First-principles data

Crystal  System  Functional  Remark  Common logarithm of the forward reaction rate coefficient (per second, from the adsorbed state) at 250 °C
amorphous Si3N4 with 4.3 NH2 and 4.3 NH per nm², carrying the product of Mo(CO)6 → Mo(CO)5* + CO  reaction Mo(CO)5* + H2 → Mo(CO)4(H2)* + CO, at a gas pressure of 10 Pa, in a 1.16 nm² simulation cell  transition-state theory on optB88-vdW//r²SCAN+rVV10  not checked against measurements; its edge-sharing tetrahedra may be unusually reactive; one patch of a glass that a learned potential made; the ligand could probably leave far faster unaided; the slab has a lower form  0.1
non-crystalline SiO₂ with 4.1 surface OH groups per square nanometer  reaction [C2H3O2]* + Mo(CO)6 → [C2H3O2]Mo(CO)5* + CO at a full inhibitor layer of acetic acid (bound by AcOH + OH* → C2H3O2* + H2O; 3.4 per nm²), less one molecule per cell,, at a gas pressure of 10 Pa, in a 1.45 nm² simulation cell  transition-state theory on optB88-vdW//r²SCAN+rVV10  not checked against measurements; one patch of a glass that a learned potential made; the slab has a lower form; with estimated vibrations  -0.3
hydroxylated m-HfO₂(-111) (2.3 terminal OH/nm², 2.3 bridging OH/nm²)  reaction SiMe3(NMe2) → SiMe3* + NMe2* (with further changes of bonds; SiMe3(NMe2) = (dimethylamino)trimethylsilane), at a gas pressure of 10 Pa, in a 1.31 nm² simulation cell  transition-state theory on rev-vdW-DF2//r²SCAN+rVV10  this method missed its lab check on sticking probabilities; a lower path may exist; with estimated vibrations  0.9
non-crystalline Al₂O₃ with 7.2 surface OH groups per square nanometer  reaction C3H9Si* + H2O → C3H10OSi + H* at a full inhibitor layer of (dimethylamino)trimethylsilane (bound by SiMe3(NMe2) + H* → SiC3H9* + C2H7N; 2.7 per nm²), at a gas pressure of 10 Pa, in a 1.11 nm² simulation cell  transition-state theory on rev-vdW-DF2//r²SCAN+rVV10  r2SCAN+rVV10 missed its lab check on layers' densities and losses; a higher saddle may lie on the way; a lower path may exist; one patch of a glass that a learned potential made; the slab has a lower form; with estimated vibrations  -2.7